DFT results

Within LDA, orthorhombic Ga3AlN2As2 (space group Cmm2) is found to have a density of states within about 0.2 eV of the Fermi energy of 0.133 states/eV per atom.